First-principles data

- D022 TaPd3 [I4/mmm], Re substituting for Pd (site 1 of 2), 1 in 27: GGA-PBEsol substitution energy E_sub 1.5 eV